Calculations on B substituting for C (site 8 of 8) in HfNbV2C4 (R3m) (12.5% B) with r2SCAN yield a lattice constant a of 3.108 Å, a lattice constant c of 60.23 Å, a mean distance from the doped site to its 6 nearest neighbours of 2.211 Å and a change in volume per atom of 1.036 %.

With PBEsol, we obtain for a nickel-on-copper substitution in tetragonal UCuAs₂ (P4/nmm) (1 in every 8 substituted) a lattice constant a of 3.902 Å, a lattice constant c of 9.295 Å, a mean distance from the doped site to its 8 nearest neighbours of 2.609 Å and a change in volume per atom of -0.572 %.

Calculations on Ge substituting for Bi in BiGaO3 (Pmc21) (1 in 6) with r2SCAN yield a lattice constant a of 3.418 Å, a lattice constant b of 5.936 Å, a lattice constant c of 6.782 Å and a change in volume per atom of 6.980 %.

With PBEsol, we obtain for trigonal FeCo₃Ni₈ (P3̄1m) a lattice constant a of 4.250 Å, a lattice constant c of 8.021 Å, a density of 9.295 g/cm³, a mean distance to the nearest neighbour of 2.448 Å and a shortest distance between two atoms of 2.445 Å.

With r2SCAN, we obtain for P substituting for As (4-fold site) in LaIrRhAs2 (Cmme) (1 in 12) a lattice constant a of 6.153 Å, a lattice constant b of 6.155 Å, a lattice constant c of 9.831 Å, a mean distance from the doped site to its 4 nearest neighbours of 2.376 Å and a change in volume per atom of -0.686 %.

Calculations on a mercury-on-gallium substitution in trigonal YCoGa (P31m) (1 in every 9 substituted) with r2SCAN (remark: doubtful: the cells may differ in a second way, such as a distortion that only some of them made, so their differences needn't come from the stated change) yield a lattice constant a of 6.950 Å, a lattice constant c of 3.781 Å and a mean distance from the doped site to its 12 nearest neighbours of 2.964 Å.

With r2SCAN, we obtain for a phosphorus-on-oxygen substitution in rhombohedral double perovskite Ba₂BiTaO₆ (1 in every 24 substituted) a lattice constant a of 6.066 Å, a lattice constant c of 15.20 Å, a mean distance from the doped site to its nearest neighbour of 2.518 Å and a change in volume per atom of 3.854 %.

With PBEsol, we obtain for a bismuth-on-tin substitution in tetragonal Gd₂Au₂Sn (P4/mbm) (1 in every 6 substituted) a lattice constant a of 7.891 Å, a lattice constant c of 3.766 Å, a mean distance from the doped site to its 14 nearest neighbours of 3.468 Å and a change in volume per atom of 0.696 %.